| Compound | System | Theory | Remark | Result |
|---|---|---|---|---|
| pristine ruthenium (0001) substrate | C atom (bonded to 3 H and Si; one of 2 alike) of intact adsorbed SiMe2Cl2, θ = 0.99 nm⁻² | r²SCAN ΔSCF on r²SCAN+rVV10 geometries | not checked against measurements; at best metastable, as a reacted form is lower; the hole is probably overscreened in this small cell | core-level C 1s binding-energy shift (relative to C bonded to 3 H and Si in gaseous SiMe2Cl2, after adding the adsorbate-free surface's work function) -0.72 eV; final-state (screening) part of the C 1s shift (relative to C bonded to 3 H and Si in gaseous SiMe2Cl2, after adding the adsorbate-free surface's work function) -2.10 eV |
| hydroxylated α-Al2O3(0001), with 15.3 bridging OH per nm² | C atom (in C8H11O2Si; bonded to H and 2 C; one of 5 alike) of the adsorbed product of the step O-H* + SiPh(OMe)3 → O-SiPh(OMe)2* + MeOH, coverage 0.73 per nm² | PBEsol ΔSCF on r²SCAN+rVV10 geometries | not checked against measurements; the product may have lower forms | core-level C 1s binding-energy shift (relative to C bonded to H and 2 C in gaseous SiPh(OMe)3, a mean over 2 such atoms) -0.78 eV |
| (101) face of alpha-cristobalite SiO2 carrying 4.9 hydroxyls per square nanometre as single silanols | C atom (in a molecule with no bond to the surface; bonded to 3 H and O; one of 3 alike) of intact adsorbed SiMe(OMe)3, θ = 0.61 nm⁻² | HSE06 ΔSCF on r²SCAN+rVV10 geometries | not checked against measurements | core-level C 1s binding-energy shift (relative to C bonded to 3 H and O in gaseous SiMe(OMe)3) 0.36 eV |
| unpassivated germanium (100) in the p(2×2) tilted-dimer structure | C atom (in C4H10Al; bonded to 3 H and C; one of 2 alike) of reacted AlEt3 (split into C4H10Al (on Ge) and C2H5 (on Ge)), θ = 0.78 nm⁻² | PBEsol ΔSCF on r²SCAN+rVV10 geometries | not checked against measurements; other products may be lower | C 1s binding energy shift relative to C bonded to 3 H and C in gas-phase AlEt3 -1.09 eV |
| Si3N4 (amorphous, 4.3 NH2 + 4.3 NH per nm²) | C atom (in C11H20O2; bonded to 2 C and O) of reacted 2,2,6,6-tetramethyl-3,5-heptanedione (enol) (inserted into a surface Si-N bond), θ = 0.43 nm⁻² | r²SCAN ΔSCF on r²SCAN+rVV10 geometries | not checked against measurements; one small patch, and a learned potential made the glass; the surface is metastable, as it has a lower form; other products may be lower | core-level C 1s binding-energy shift (relative to C bonded to O and 2 C in gaseous Hthd, 1.32, 1.37 and 1.51 Å from its heavy neighbours) -2.07 eV; initial-state part of the C 1s shift (relative to C bonded to O and 2 C in gaseous Hthd, 1.32, 1.37 and 1.51 Å from its heavy neighbours) -1.20 eV; final-state (screening) part of the C 1s shift (relative to C bonded to O and 2 C in gaseous Hthd, 1.32, 1.37 and 1.51 Å from its heavy neighbours) -0.87 eV |
| pristine iridium (111) substrate | C atom (in C8H20N2Si; bonded to N and 3 C; C-N 1.51 Å, C-C 1.52 to 1.53 Å) of reacted SiH2(NHtBu)2 (split into C8H20N2Si (on Ir) and 2 × H (on Ir)), θ = 0.63 nm⁻² | r²SCAN ΔSCF on r²SCAN+rVV10 geometries | not checked against measurements; other products may be lower | core-level C 1s binding-energy shift (relative to C bonded to N and 3 C in gaseous SiH2(NHtBu)2, after adding the adsorbate-free surface's work function) -0.12 eV; initial-state part of the C 1s shift (relative to C bonded to N and 3 C in gaseous SiH2(NHtBu)2, after adding the adsorbate-free surface's work function) 1.80 eV; final-state (screening) part of the C 1s shift (relative to C bonded to N and 3 C in gaseous SiH2(NHtBu)2, after adding the adsorbate-free surface's work function) -1.92 eV |
| unpassivated silicon (100) in the p(2×2) tilted-dimer structure | C atom (in C6H7; bonded to H and 2 C; one of 4 alike) of reacted Pt(MeCp)Me3 (split into C8H13Pt (on Si) and CH3 (on Si)), θ = 0.85 nm⁻² | HSE06 ΔSCF on r²SCAN+rVV10 geometries | not checked against measurements; other products may be lower; less sure, as electrons probably drifted into a level that the hole pulls down | core-level C 1s binding-energy shift (relative to C bonded to H, 2 C and Pt in gaseous Pt(MeCp)Me3, a mean over 4 such atoms) -0.77 eV |
| pristine copper (111) substrate | C atom (bonded to 3 H and O; one of 3 alike) of intact adsorbed SiMe(OMe)3, θ = 1.14 nm⁻² | RPBE ΔSCF on r²SCAN+rVV10 geometries | not checked against measurements | core-level C 1s binding-energy shift (relative to C bonded to 3 H and O in gaseous SiMe(OMe)3, after adding the adsorbate-free surface's work function) -0.84 eV |
| a-InGaZnO4 with OH coverage of 6.9 nm⁻² | C atom (in C2H6AlO; bonded to 3 H and C) of the adsorbed product of the step O-AlEt2* + H2O → O-AlEt(OH)* + C2H6 (earlier: AlEt3 monomer binds at O-H and loses Et as C2H6), θ = 0.86 nm⁻² | HSE06 ΔSCF on r²SCAN+rVV10 geometries | not checked against measurements; one small patch, and a learned potential made the glass; the surface is metastable, as it has a lower form; the product may have lower forms | C 1s binding energy shift relative to C bonded to 3 H and C in gas-phase AlEt3 -1.17 eV |
| pristine monoclinic HfO2(001) | C atom (bonded to 3 H and N; one of 8 alike) of intact adsorbed Hf(NMe2)4, θ = 0.95 nm⁻² | r²SCAN ΔSCF on r²SCAN+rVV10 geometries | not checked against measurements; the surface is metastable, as it has a lower form; partly dissociated, with a bond stretched by over 18%; includes a rearrangement of the slab | C 1s core-level shift (CLS) vs. C bonded to 3 H and N in gas-phase TDMAH, averaged over 8 such atoms -0.53 eV; initial-state contribution to the C 1s core-level binding-energy shift relative to C bonded to 3 H and N in gaseous Hf(NMe2)4, averaged over 8 such atoms 0.63 eV; ΔE_FS(C 1s) vs. ⟨C(3 H, N)⟩ over 8 atoms in Hf(NMe2)4(g) -1.16 eV |
| pristine tungsten (110) substrate | C atom (bonded to 3 H and C; one of 4 alike) of intact adsorbed Si(OEt)4, θ = 0.88 nm⁻² | r²SCAN ΔSCF on r²SCAN+rVV10 geometries | not checked against measurements; partly dissociated, with a bond stretched by over 18%; at best metastable, as a reacted form is lower | core-level C 1s binding-energy shift (relative to C bonded to 3 H and C in gaseous Si(OEt)4, after adding the adsorbate-free surface's work function) -0.40 eV; initial-state part of the C 1s shift (relative to C bonded to 3 H and C in gaseous Si(OEt)4, after adding the adsorbate-free surface's work function) 1.54 eV; final-state (screening) part of the C 1s shift (relative to C bonded to 3 H and C in gaseous Si(OEt)4, after adding the adsorbate-free surface's work function) -1.94 eV |
| NH-terminated TiN(111) (1 ML of NH on the sites of the next N layer) | C atom (bonded to 3 H and Al; one of 2 alike) of intact adsorbed AlMe2Cl, θ = 1.08 nm⁻² | r²SCAN ΔSCF on r²SCAN+rVV10 geometries | not checked against measurements; an idealized termination; a bond of the surface opens; the hole is probably overscreened in this small cell | ΔBE(C 1s) vs. C bonded to 3 H and Al in AlMe2Cl(g) (adsorbate-free surface work function added) -3.89 eV; final-state (screening) part of the C 1s shift (relative to C bonded to 3 H and Al in gaseous AlMe2Cl, after adding the adsorbate-free surface's work function) -1.65 eV |
| pristine tantalum (110) substrate | C atom (in C8H13Pt; bonded to 3 H and Pt, and to 2 Ta of the surface) of reacted Pt(MeCp)Me3 (split into C8H13Pt (on Ta) and CH3 (on Ta)), θ = 0.81 nm⁻² | PBEsol ΔSCF on r²SCAN+rVV10 geometries | not checked against measurements; other products may be lower | C 1s XPS chemical shift vs. C bonded to 3 H and Pt in gas-phase (MeCp)PtMe3 (adsorbate-free surface work function added) -0.36 eV |
| hydroxylated hexagonal La2O3(0001) with a surface OH concentration of 10.0 × 10¹⁴ cm⁻² | C atom (bonded to H and 2 C) of intact adsorbed hexafluoroacetylacetone (enol), θ = 0.83 nm⁻² | HSE06 ΔSCF on r²SCAN+rVV10 geometries | not checked against measurements; one of several forms of this termination; the surface is metastable, as it has a lower form; a bond of the surface opens; a little less sure, as it converged slowly | C 1s core-level shift relative to C bonded to H and 2 C in gas-phase Hhfac -3.97 eV |
| pristine (010) facet of Pnma NiSi (smallest lattice constant b) | C atom (bonded to H, 2 C and Co, and to Ni of the surface) of intact adsorbed CoCp2, θ = 0.89 nm⁻² | RPBE ΔSCF on r²SCAN+rVV10 geometries | not checked against measurements; the thin slab distorts; the surface is metastable, as it has a lower form; partly dissociated, with a bond stretched by over 18%; a bond of the surface opens | work-function-corrected C 1s binding energy shift vs. C with 4 bonded H neighbours in CH4 vapour (Φ of the adsorbate-free surface added) -1.69 eV |
| hydroxylated (-111) surface of monoclinic ZrO2 with 4.5 bridging OH groups per nm² | C atom (bonded to O and Ru; one of 2 alike) of intact adsorbed RuCpEt(CO)2, θ = 0.75 nm⁻² | r²SCAN ΔSCF on r²SCAN+rVV10 geometries | not checked against measurements | core-level C 1s binding-energy shift (relative to C bonded to O and Ru in gaseous RuCpEt(CO)2) -0.28 eV; initial-state part of the C 1s shift (relative to C bonded to O and Ru in gaseous RuCpEt(CO)2) 0.86 eV; final-state (screening) part of the C 1s shift (relative to C bonded to O and Ru in gaseous RuCpEt(CO)2) -1.14 eV |
| bare 4H-SiC(11-20) | C atom (in CH3O; bonded to 3 H and O) of reacted MeOH (split into CH3O (on Si) and H (on C)), θ = 0.93 nm⁻² | HSE06 ΔSCF on r²SCAN+rVV10 geometries | not checked against measurements; other products may be lower | C 1s XPS chemical shift from C bound to 3 H and one O in gaseous methanol -1.45 eV |
| AlN(0001) slab with three F adatoms per four first-layer Al atoms | C atom (bonded to 3 H and N; C-N 1.49 Å; one of 2 alike) of intact adsorbed Hf(NMe2)4, θ = 1.00 nm⁻² | r²SCAN ΔSCF on r²SCAN+rVV10 geometries | not checked against measurements; the slab has an unscreened polarization field; partly dissociated, with a bond stretched by over 18%; a bond of the surface opens | C 1s core-level shift (CLS) vs. C bonded to 3 H and N in gas-phase TDMAH, averaged over 8 such atoms 0.50 eV; initial-state contribution to the C 1s core-level binding-energy shift relative to C bonded to 3 H and N in gaseous Hf(NMe2)4, averaged over 8 such atoms 1.83 eV; ΔE_FS(C 1s) vs. ⟨C(3 H, N)⟩ over 8 atoms in Hf(NMe2)4(g) -1.33 eV |
| bare NiAl(110) surface | C atom (bonded to H and 2 C, and to Ni of the surface; one of 4 alike) of intact adsorbed CpH, θ = 1.08 nm⁻² | PBEsol ΔSCF on r²SCAN+rVV10 geometries | not checked against measurements | core-level C 1s binding-energy shift (relative to C bonded to H and 2 C in gaseous CpH, a mean over 4 such atoms, after adding the adsorbate-free surface's work function) -1.12 eV |
| gaseous tert-butanol (tBuOH) | C atom (bonded to O and 3 C), isolated-molecule calculation | all-electron r²SCAN ΔSCF on r²SCAN+rVV10 geometries | - | C 1s core-level shift with respect to C bound to 4 H atoms in gaseous CH4 1.33 eV |
| diamond(100)-2×1, clean, symmetric-dimer model | C atom (in C8H23HfN4; bonded to 2 H and N, and to C of the surface) of reacted Hf(NMe2)4 (split into C8H23HfN4 (on C) and H (on C)), θ = 0.99 nm⁻² | PBEsol ΔSCF on r²SCAN+rVV10 geometries | not checked against measurements; other products may be lower | C 1s core-level shift (CLS) vs. C bonded to 3 H and N in gas-phase TDMAH, averaged over 8 such atoms 0.28 eV |
| atomistic model 4 of SiO2 on the basal planes of 4H-SiC | C atom (bonded to 1 C at 1.64 Å and 3 Si at 1.90 to 1.94 Å; 1.7 Å from the defect's centre; 1.3 Å into the 4H-SiC from the interface at the Si face (0001) of 4H-SiC) at a regular C-C bond with added F (charge -1; 0.2 Å into the 4H-SiC from the interface at the Si face (0001) of 4H-SiC) in a stack | r²SCAN ΔSCF on HSE06 geometries | atoms' shifts narrowly missed their lab check; one small model of the interface; the passivant doesn't stay bonded at the defect | C 1s BE shift (reference: mean peak position inside defect-free 4H-SiC) 0.28 eV |
| (100)-oriented Si0.5Ge0.5 with a bare surface (tilted dimers, p(2×2) superstructure) | C atom (bonded to 3 H and Si; one of 6 alike) of intact adsorbed SiMe3(NHSiMe3), θ = 0.82 nm⁻² | PBEsol ΔSCF on r²SCAN+rVV10 geometries | not checked against measurements; one random arrangement of the alloy | core-level C 1s binding-energy shift (relative to C bonded to 3 H and Si in gaseous SiMe3(NHSiMe3)) 0.05 eV |
| fluorinated wurtzite ZnO(10-10), with 11.9 F per nm² | C atom (in C5HF6O2; bonded to H and 2 C) of reacted hexafluoroacetylacetone (enol) (split into C5HF6O2 (on Zn) and H (on O)), coverage 0.75 per nm² | r²SCAN ΔSCF on r²SCAN+rVV10 geometries | not checked against measurements; the surface is metastable, as it has a lower form; other products may be lower | C 1s core-level shift relative to C bonded to H and 2 C in gas-phase Hhfac -0.69 eV; initial-state part of the C 1s shift (relative to C bonded to H and 2 C in gaseous Hhfac) 0.63 eV; final-state (screening) part of the C 1s shift (relative to C bonded to H and 2 C in gaseous Hhfac) -1.32 eV |